Simulation summary

formula  functional  remark  valence band step from the substrate to the film [eV]  conduction band step from the substrate to the film [eV]  measured
film of cubic silicon(110) on cubic zinc selenide (100), lattice match 2  r2SCAN+rVV10 with HSE06 band edges  -  0.852  -0.373  the interface of Si with ZnSe: valence band offset 1.25 eV (in size, amorphous Si on cleaved ZnSe, photoemission), conduction band offset 0.22 eV (ZnSe's edge is the higher, amorphous Si on cleaved ZnSe, photoemission)
film of cubic potassium auride oxide (110) on rhombohedral antimony telluride (0001)  r2SCAN+rVV10 with HSE06 band edges  -  -0.0452  1.15  -
film of rhombohedral aluminum fluoride (01-12) on titanium dioxide (100) (P42/mnm)  r2SCAN+rVV10 with HSE06 band edges  -  -2.74  4.63  -
film of hexagonal boron nitride (0001) on cubic barium stannate (100)  r2SCAN+rVV10 with HSE06 band edges  -  0.412  3.35  -
film of rhombohedral GST124(0001) on cubic boron nitride (110)  r2SCAN+rVV10 with HSE06 band edges  -  3.32  -2.25  -
film of tetragonal NaMgAs(001) on hexagonal tungsten diselenide (0001)  r2SCAN+rVV10 with HSE06 band edges  -  1.01  1.35  -
film of monoclinic zirconium triselenide (001) on orthorhombic calcium zirconate (010)  r2SCAN+rVV10 with HSE06 band edges  -  1.03  -3.66  -
film of rhombohedral RbLuO2(10-14) on monoclinic lanthanum oxyorthosilicate (100)  r2SCAN+rVV10 with HSE06 band edges  -  0.581  -0.491  -
film of monoclinic tin niobate (100) on tetragonal copper indium diselenide (101)  r2SCAN+rVV10 with HSE06 band edges  -  -0.546  1.19  -
film of orthorhombic OsAs2(010) on hexagonal zinc oxide (10-10)  r2SCAN+rVV10 with HSE06 band edges  -  1.50  0.236  -
film of cubic indium phosphide (110) on cubic lanthanum phosphide (100), lattice match 2  r2SCAN+rVV10 with HSE06 band edges  -  -1.08  0.229  -
film of orthorhombic indium monosulfide (100) on orthorhombic yttrium fluoride (010)  r2SCAN+rVV10 with HSE06 band edges  -  3.54  -4.89  -
film of hexagonal zinc oxide (10-10) on rhombohedral Ca2Pt3O8(0001)  r2SCAN+rVV10 with HSE06 band edges  -  -0.0942  -0.535  -
film of trigonal germanium nitride (10-10) on tetragonal silver gallium sulfide (101)  r2SCAN+rVV10 with HSE06 band edges  -  -0.804  0.748  -
film of hexagonal silicon nitride (11-20) on monoclinic HgCdO2(010)  r2SCAN+rVV10 with HSE06 band edges  -  0.832  4.77  -
film of cubic strontium zirconate (100) on titanium dioxide (100) (P42/mnm)  r2SCAN+rVV10 with HSE06 band edges  -  -0.558  0.916  -
film of cubic dysprosium oxide (110) on cubic gallium nitride (110)  r2SCAN+rVV10 with HSE06 band edges  4f levels left out  -1.73  0.759  -
Pm-3m Sr3BiN(110) on F-43m ZrCoBi(110)  r2SCAN+rVV10 with HSE06 band edges  -  0.0245  -0.546  -
film of silica(100) (P41212) on rhombohedral alumina(01-12), lattice match 3  r2SCAN+rVV10 with HSE06 band edges  -  0.399  -0.242  -
film of tetragonal InGaSb2(100) [zincblende (110)] on orthorhombic molybdenum trioxide (100)  r2SCAN+rVV10 with HSE06 band edges  -  2.53  -0.558  -
film of rhombohedral RbErO2(0001) on cubic zinc thioaluminate (111)  r2SCAN+rVV10 with HSE06 band edges  4f levels left out  -1.43  0.247  -
P-3m1 CaMg2Sb2(0001) on P3221 SiO2(01-11), fit 2  r2SCAN+rVV10 with HSE06 band edges  -  4.90  -1.79  -
film of tetragonal magnesium fluoride (110) on cubic gallium antimonide (110)  r2SCAN+rVV10 with HSE06 band edges  -  -6.70  2.32  -
film of tetragonal calcium peroxide (001) on cubic silicon(110), lattice match 2  r2SCAN+rVV10 with HSE06 band edges  -  -0.554  3.44  -